Simulation summary

At the HSE06 ΔSCF on r2SCAN+rVV10 geometries level, a Si atom (in Cl4Si2; bonded to 3 Cl and Si) of the adsorbed product of the step O-H* + O-Si(SiCl3)Cl2* → (O)2Si(SiCl3)Cl* + HCl (earlier: Si2Cl6 binds at O-H and loses Cl as HCl; SiCl3 = trichlorosilyl) on Si(100)-(2×1), with one OH and one H on each dimer, and every OH on the same side of the row (coverage 0.85 per nm²) (remark: its lab check passed, but had no case like this; the surface is metastable, as it has a lower form; the product may have lower forms) shows a Si 2p3/2 BE (vs. E_vac of the adsorbate-free surface, one-point calibration to experiment) of 107.53 eV and a silicon 2p3/2 core-electron binding energy shift (ΔCEBE) from the same level in the substrate of 3.85 eV.